{"compound": "MgIn2HfO6", "space_group": "P-3m1", "system": "+2.25% uniaxial deformation along [11-20]", "method": "LDA", "remark": "doubtful", "hole mass (harmonic mean over directions) [m_e]": 1.653}
{"compound": "Sn2GeSiO8", "space_group": "I-4", "method": "PBE", "remark": "doubtful", "hole mass (harmonic mean over directions) [m_e]": 0.852}